Computed values

TASK gives O-site C with added H close to the a-HfO2/a-InGaZn4O7 interface (0.2 Å into the a-HfO2 from interface 1) (remark: one site in one model; one charge is only metastable; the passivant doesn't stay bonded at the defect; includes a wider rearrangement of the stack; the same calculation in HSE06 missed its lab check) a (+5/+4) charge transition level above the a-InGaZn4O7 VBM of 3.67 eV.